Q: What does rMS-RPBEl give for MnNi6Ga (space group P4/mmm) (uniaxial strain ∥ [001]: -1.6%)?
A: The density of electronic states g(E) within roughly 0.2 eV on either side of the Fermi level is 0.586 states/eV per atom, the spin polarisation in the vicinity of the Fermi level is -21.04 % and the highest spin moment of any atom is 3.400 μB.